## CeIr2Si (I41/amd)
r²SCAN results
reflectivity for light of wavelength 450 nm: 55 %
reflectivity for light of wavelength 550 nm: 55 %
reflectivity for light of wavelength 633 nm: 54 %
reflectivity for light of wavelength 650 nm: 54 %

## VWCr (Cmcm)
r²SCAN results
reflectivity for light of wavelength 450 nm: 59 %
reflectivity for light of wavelength 550 nm: 58 %
reflectivity for light of wavelength 633 nm: 57 %
reflectivity for light of wavelength 650 nm: 57 %

## Ba4CaNb3O12 (Im-3m)
r²SCAN results
reflectivity for light of wavelength 450 nm: 14 %
reflectivity for light of wavelength 550 nm: 13 %
reflectivity for light of wavelength 633 nm: 10 %
reflectivity for light of wavelength 650 nm: 10 %

## Mg3Hf2 (R-3m)
r²SCAN results
reflectivity for light of wavelength 450 nm: 68 %
reflectivity for light of wavelength 550 nm: 77 %
reflectivity for light of wavelength 633 nm: 71 %
reflectivity for light of wavelength 650 nm: 71 %

## CaZn6Ga6 (Immm)
r²SCAN results
reflectivity for light of wavelength 450 nm: 80 %
reflectivity for light of wavelength 550 nm: 79 %
reflectivity for light of wavelength 633 nm: 79 %
reflectivity for light of wavelength 650 nm: 80 %

## SrSbAs (P21/m)
r2SCAN+rVV10 results
reflectivity for light of wavelength 450 nm: 44 %
reflectivity for light of wavelength 550 nm: 51 %
reflectivity for light of wavelength 633 nm: 55 %
reflectivity for light of wavelength 650 nm: 56 %

## HfRuRhZn (Pmmm)
r²SCAN results
reflectivity for light of wavelength 450 nm: 48 %
reflectivity for light of wavelength 550 nm: 51 %
reflectivity for light of wavelength 633 nm: 43 %
reflectivity for light of wavelength 650 nm: 42 %

## Sr4MgRh3O12 (Im-3m)
r²SCAN results
reflectivity for light of wavelength 450 nm: 23 %
reflectivity for light of wavelength 550 nm: 33 %
reflectivity for light of wavelength 633 nm: 31 %
reflectivity for light of wavelength 650 nm: 33 %

## InNb6S8 (P-3)
r²SCAN results
reflectivity for light of wavelength 450 nm: 41 %
reflectivity for light of wavelength 550 nm: 46 %
reflectivity for light of wavelength 633 nm: 43 %
reflectivity for light of wavelength 650 nm: 44 %

## Y2Mg3Cu4 (C2/m)
r²SCAN results
reflectivity for light of wavelength 450 nm: 54 %
reflectivity for light of wavelength 550 nm: 62 %
reflectivity for light of wavelength 633 nm: 67 %
reflectivity for light of wavelength 650 nm: 68 %

## Ba4PdZn3 (Pmm2)
r²SCAN results
reflectivity for light of wavelength 450 nm: 35 %
reflectivity for light of wavelength 550 nm: 55 %
reflectivity for light of wavelength 633 nm: 60 %
reflectivity for light of wavelength 650 nm: 61 %

## CaRh2PdGa4 (R-3m)
r²SCAN results
reflectivity for light of wavelength 450 nm: 46 %
reflectivity for light of wavelength 550 nm: 54 %
reflectivity for light of wavelength 633 nm: 62 %
reflectivity for light of wavelength 650 nm: 63 %